First-principles data

perovskite KTaO3, (110) film at 0% biaxial strain, space group Pm-3m, pseudocubic axes a ≤ b / DFT-LDA (remark: the same calculation in r2SCAN+rVV10 missed its lab check; r2SCAN+rVV10 missed a lab check of how strain shifts anatase's soft mode; the soft mode is very sensitive to the pseudopotentials) / soft-mode frequency along the a axis: 102 cm^-1 / soft-mode frequency (E ∥ b): 102 cm^-1 / soft phonon frequency for polarization along c: 104 cm^-1 / fraction of the a-axis ionic permittivity due to the soft mode: 0.94 / soft-mode fraction of the ionic dielectric tensor component ε_ion,bb: 0.94 / soft-mode dielectric strength normalised to the sum over all polar phonons (E ∥ c): 0.94
perovskite BaZrO3 with 2 Na for Ba and 1 O vacancy in 8 formula units, lowest arrangement found, stress-free, space group Pmm2, pseudocubic axes a ≤ b ≤ c / r²SCAN+rVV10 (remark: this method missed its lab check; the cell is polar, so this may be a frozen ferroelectric's response; its force constants are noisier than usual) / soft-mode frequency along the a axis: 138 cm^-1 / soft-mode frequency (E ∥ b): 134 cm^-1 / soft phonon frequency for polarization along c: 135 cm^-1 / fraction of the a-axis ionic permittivity due to the soft mode: 0.18 / soft-mode fraction of the ionic dielectric tensor component ε_ion,bb: 0.26 / soft-mode dielectric strength normalised to the sum over all polar phonons (E ∥ c): 0.28